Computed values

Cs$_{2}$NaAgF$_{6}$ [Fm$\bar{3}$m]
functional: PET-MAD-S 1.6 (machine-learned potential)
mean atomic volume: 17.4 Å³ per atom